First-principles data

C10H12N2 (space group P21/c), at 1.5 GPa
functional: CAM-B3LYP
calculated band gap: 7.86 eV

Ag₂AuIn₄ (space group C2/m), in the unit cell of Pd₂AuIn₄
functional: hybrid DFT (HSE06)
calculated band gap: 0.00 eV

AsP₂Se₂ (space group C2/m)
functional: SOGGA
calculated band gap: 0.00 eV

Mn2NiMoO6 (space group R3), at 2 GPa
functional: hybrid DFT (HSE06)
remark: doubtful
calculated band gap: 0.00 eV

CdMg₂Se₄Sn (space group C2/m), (010) biaxial strain, ε = -1.5%
functional: B3LYP
calculated band gap: 1.27 eV

Mg2HfZrN4 (space group P2/m), -1% biaxial strain in the (001) plane
functional: r²SCANh
calculated band gap: 2.07 eV

Cu₄P₃Se₄ (space group P1̄)
functional: PBEsol+D3(BJ)
calculated band gap: 0.79 eV

C₂H₇N₃S₂ (space group P1̄), 1 GPa
functional: HSE06+D3(BJ)
calculated band gap: 2.46 eV